DFT results

- the gas-phase reaction Ca(Me-amd)2 + H2O → Ca(OH)(Me-amd) + HMe-amd, Me-amd: N,N'-dimethylacetamidinato: PBE0-D3(BJ) absolute wavenumber of the transition state's imaginary normal mode 491 cm^-1, breaking O-H bond length in the transition state 1.155 Å, breaking Ca-N bond length in the transition state 2.762 Å, forming N-H bond length in the transition state 1.339 Å, forming Ca-O bond length in the transition state 2.252 Å
- gas-phase reaction Ru(hfac)3 + H2O → Ru(OH)(hfac)2 + Hhfac, hfac: hexafluoroacetylacetonato: PBE0-D3(BJ) absolute wavenumber of the transition state's imaginary normal mode 960 cm^-1, breaking O-H bond length in the transition state 1.337 Å, breaking Ru-O bond length in the transition state 2.142 Å, forming O-H bond length in the transition state 1.132 Å, forming Ru-O bond length in the transition state 1.957 Å
- gas-phase reaction Si(NMe2)(OMe)3 → SiH(OMe)3 + MeN=CH2: PBE0-D3(BJ) (remark: a structure keeps a stray imaginary mode) absolute wavenumber of the transition state's imaginary normal mode 835 cm^-1, breaking C-H bond length in the transition state 1.870 Å, breaking Si-N bond length in the transition state 1.848 Å, forming Si-H bond length in the transition state 1.740 Å
- the gas-phase reaction BH2F → BF + H2: PBE0-D3(BJ) imaginary-mode wavenumber at the first-order saddle point, sign dropped 1591 cm^-1, shortest B-H distance in the transition state (breaking bond) 1.222 Å, longest B-H distance in the transition state (breaking bond) 1.628 Å, H···H distance in the TS, forming bond 1.127 Å